the third transition state in the aqueous cleavage of the Si-P bond of SiF3-PH2 (a cluster model of phosphorus-doped silicon) by HF2⁻ (3 further explicit waters, etchant at 1 mol/L, associative path; at this point: 2 H transfers) was studied in B3LYP-D4/C-PCM, where its r(Si–P_leaving) equals 2.397 Å and its unsigned wavenumber of the imaginary mode equals 491 cm-1.

the second intermediate in the aqueous cleavage of the Si-P bond of SiH2(OH)-PH2 (a cluster model of phosphorus-doped silicon) by F⁻ with NH4⁺ (3 further explicit waters, etchant at 1 mol/L, its parts already together, associative path; at this point: with the bond broken and a new group on the center) was studied in B3LYP-D4/C-PCM, where its r(Si–P_leaving) equals 4.150 Å, its new-bond length d(Si–F) equals 1.630 Å and its ∠(new bond, bond to LG) equals 103 deg.